First-principles data

ZnNaAs in P4/nmm, No. 129 | DFT-r2SCAN | density 4.48 g/cm³ | energy above competing phases -94 meV/atom | cohesive energy 2.35 eV/atom
Au2TiAl in Fm-3m | DFT-r2SCAN | density 11.81 g/cm³ | energy above competing phases 38 meV/atom | cohesive energy 4.24 eV/atom | states at Fermi level 0.45 per eV per atom
CuYSe2 in R3m, No. 160 | DFT-r2SCAN | density 5.40 g/cm³ | energy above competing phases 60 meV/atom | cohesive energy 4.64 eV/atom; vs measured: CuYSe2 (trigonal, P-3): density 5.57 g/cm³ (X-ray)
In3PtSr in I4mm, No. 107 | DFT-r2SCAN | density 8.10 g/cm³ | energy above competing phases 33 meV/atom | cohesive energy 3.59 eV/atom | states at Fermi level 0.42 per eV per atom
AlHfAu2 in Fm-3m, No. 225 | DFT-r2SCAN | density 14.02 g/cm³ | energy above competing phases 49 meV/atom | cohesive energy 4.72 eV/atom | states at Fermi level 0.26 per eV per atom
AlNi2Lu in Fm-3m, No. 225 | DFT-PBEsol | density 9.18 g/cm³ | states at Fermi level 0.58 per eV per atom
MgKAs in P4/nmm, No. 129 | DFT-r2SCAN | density 2.87 g/cm³ | energy above competing phases -123 meV/atom | cohesive energy 2.66 eV/atom
CeRbTe2 in R-3m, No. 166 | DFT-r2SCAN | density 4.90 g/cm³ | energy above competing phases -144 meV/atom | cohesive energy 4.02 eV/atom
YCuS2 in P3m1 | DFT-r2SCAN | density 4.44 g/cm³ | energy above competing phases 5 meV/atom | cohesive energy 5.08 eV/atom
α-NaSbS2 | r2SCAN+rVV10 | density 3.67 g/cm³ | energy above competing phases -59 meV/atom | cohesive energy 3.33 eV/atom; vs measured: NaSbS2 (β, NaCl type, high-temperature modification, Fm-3m): density 3.6 g/cm³ (X-ray density)